## Al3NP2 in No. 156, under 20 GPa
B3PW91 results
calculated E_gap: 1.2 eV

## V6Mo3Ti2Cr in Immm
HSE06 results
calculated E_gap: 0.0 eV

## Ga5As2Sb3 in Imm2
GW (G₀W₀@r2SCAN) results
calculated E_gap: 0.8 eV

## CaSn2 in No. 164
SG4 results
calculated E_gap: 0.0 eV

## Tl2VF6 in Fm-3m, +1.6% uniaxial strain along [111], other dimensions held
PBEsol+SOC results
calculated E_gap: 0.0 eV

## MoRh in No. 10
HISS results
calculated E_gap: 0.0 eV
lab value: MoRh (phase not stated): band gap 0 eV (a metal, no gap)

## PbSiO3 in No. 221, -4.5% (001) biaxial strain
LC-ωPBE results
calculated E_gap: 7.9 eV

## Mn2InGa in No. 123, at the lattice parameters of Ti2InGa
HISS results
calculated E_gap: 0.0 eV

## Ti3PtSe8 in No. 164
HSE06+D3(BJ) results
calculated E_gap: 0.0 eV

## Ba2Sc2O5 in C2/m
r2SCAN results
calculated E_gap: 4.2 eV

## Zr2CoGe in P21/m
PBEsol+DMFT results
calculated E_gap: 0.0 eV

## NaBaLaBr6 in P3
DD-RSH-CAM results
calculated E_gap: 6.4 eV

## Pt6AuMn in No. 225
HISS results
remark: not the ground state
calculated E_gap: 0.0 eV

## A15 V3Au, +1.2% (001) biaxial strain
r2SCAN+SOC results
calculated E_gap: 0.0 eV
lab value: unstrained V3Au (A15, Pm-3n): band gap 0 eV (a metal, no gap)

## In2SiS in No. 122
HSE06 results
calculated E_gap: 1.3 eV

## La2Ag3NiAl2 in No. 156
HSE06 results
calculated E_gap: 0.0 eV

## VNb4N5 in No. 187
HISS results
calculated E_gap: 0.0 eV

## Ru2CoAl4 in No. 166, [11-20] axis strained by +2%, remaining dimensions unchanged
r2SCAN+SOC results
calculated E_gap: 0.0 eV

## Hf2CuPd in No. 225
HISS results
calculated E_gap: 0.0 eV

## Sr2AgAs in R-3m, on the lattice of Sr2AgP
HSE06 results
calculated E_gap: 0.7 eV

## LiRh2Si in Fm-3m
HSE06 results
calculated E_gap: 0.0 eV

## Pt3Au in No. 187
HSE06 results
calculated E_gap: 0.0 eV

## Pb3CdSn2S6 in No. 38
r2SCAN results
calculated E_gap: 0.2 eV

## IrPt in No. 166, at the lattice parameters of IrRh
HISS+SOC results
calculated E_gap: 0.0 eV